DFT results

Crystal, Space group, Functional, net magnetic moment μ [μ_B/atom]
Ru2CoNi2Al5, P4/mmm, PBEsol+SOC, 0.04